First-principles data

Formula; System; Functional; Remark; Quadrupole coupling constant C_Q of ¹¹⁵In [MHz]; Asymmetry ηQ of the quadrupole coupling tensor
amorphous InGaZnO4 (cooled at 270 K/ps); "In atom (with a share of the trapped electrons; neighbours O at 2.08, 2.13 and 2.29 Å; nearest metal In at 3.08 Å; 1.74 Å from the defect) at an O vacancy (charge 0; the missing O was bonded to 2 In and 1 Ga; nearest metals In at 1.7 Å, In at 2.1 Å, Ga at 2.4 Å, Ga at 3.1 Å and Ga at 3.4 Å)"; DFT-r2SCAN; "such values missed their lab check, which had only other elements; a learned potential made the glass; the structure isn't a minimum in HSE06"; 253; 0.79